When hcp elemental lead (0001) [P6_3/mmc, hexagonal] (11.7 Å film) is calculated with DFT (PBE), the surface energy is 0.23 J m-2. In the lab, Pb (Fm-3m) shows a mean surface energy of 0.56 J/m² (generally measured just below the melting point).

When a 2D form of Pt1 S4 Sn1 [P2/m, monoclinic] (2 layers) is calculated with PBE+D3(BJ), the cleavage energy is 0.44 J m-2.

We ran PET-OMat-S (machine-learned potential) on lithium indium ditelluride (LiInTe2) [P3m1, trigonal] and found that its formation energy per atom is -0.59 eV per atom.

We ran DFT (PBE) on the (010) surface of monoclinic NbTe2 [C2/m] (3.6 Å film) and found that its work function is 4.91 eV.

When S4 Sn1 Zr1 (110) [Imma, orthorhombic] (7.7 Å film) is calculated with optB88-vdW (remark: doubtful: it includes the strain energy of another functional's geometry), the surface energy is 0.50 J m-2.

We ran DFT (PBE) on the (110) surface of ZrGeSi [F222] (8.9 Å film) (remark: doubtful: it includes the strain energy of another functional's geometry) and found that its surface energy is 1.81 J m-2.

We ran DFT (PBEsol) on the neutral Sr vacancy in CsCl-type SrCd (32-atom cell, Sr-rich) and found that its defect formation energy is 2.08 eV.

When C1 Hf1 N2 Zr2 (010) [Imm2, orthorhombic] (6.9 Å film) is calculated with PET-OMAD-S (machine-learned potential), the surface energy is 1.61 J m-2.

We ran HSEsol on ordered Ti0.5Hf0.5O2 [Pmn2_1, orthorhombic] and found that its computed band gap E_g is 4.92 eV. Experiment gives Ti0.5Hf0.5O2 (orthorhombic, Pbcn) an optical gap of 3.42 eV (film, as deposited, indirect allowed transition, XPS Hf:Ti 0.48:0.52, optical absorption).

We ran PBE+D3(BJ) on a sheet of rhombohedral Bi2Se3 [R-3m] (2 layers) and found that its mean nearest-neighbour distance is 2.903 Å, its geometric thickness (center to center of the outermost atoms) is 16.52 Å and its average spacing between neighboring layers is 9.504 Å.

We ran PBE+D3(BJ) on ordered Ga0.75Al0.25Te0.125Se0.875 [P3m1, trigonal] and found that its computed widest band gap in the vicinity of the Fermi level is 0.528 eV and its computed HOMO-LUMO gap is 0.528 eV.

When Ni substituting for Co in WCoSi4 [P4/mmm] (1 in 4) is calculated with DFT (PBEsol), the substitution energy is 0.45 eV.